First-principles data

## ordered Sc0.75In0.25N (Pmmm), +1.2% biaxial strain parallel to (010)
HSE12 results
calculated band gap: 2.10 eV

## Ba3SrAu2O4I2 (Cm)
DFT (PBEsol) results
mean electronic relative permittivity: 4.241
long-wavelength refractive index (mean over directions): 2.059

## BaSr2CaPt (P4/mmm)
HSE06 hybrid DFT results
calculated band gap: 0.00 eV

## ZnAl4Si (I41/amd)
DFT (PBEsol) results
volume: 17.7 Å³ per atom